At the r2SCAN meta-GGA level, fcc Al Σ9 (221)[1-10] symmetrical tilt grain boundary with Ga impurity (X_Al substitutional at the GB, distance to GB plane 3.9 Å, one X atom per 0.96 nm²) (remark: this method missed its lab check) shows a segregation energy from a substitutional site in bulk Al (negative if bound) of -0.02 eV.